Calculated properties

When tetragonal ordered Ge₀.₇₅Si₀.₂₅ [P4̄m2, No. 115] is calculated with PET-OMAD-S (machine-learned potential), the average volume per atom is 22.0 Å3/atom.

When monoclinic TaNb₃As₂P₂ [Cm, No. 8] (under uniaxial strain of -0.8% in the [100] direction) is calculated with PET-OMat-S (machine-learned potential), the average volume per atom is 16.9 Å3/atom.

When rhombohedral scandium indium gallium oxide (ScInGa₂O₆) [R3, No. 146] (+0.75% biaxial strain parallel to (0001)) is calculated with DFT-PBEsol, the average volume per atom is 10.9 Å3/atom.

We ran DFT (LDA) on monoclinic ordered PbGe₁.₅Si₃.₅ [Cm, No. 8] and found that its average volume per atom is 22.3 Å3/atom.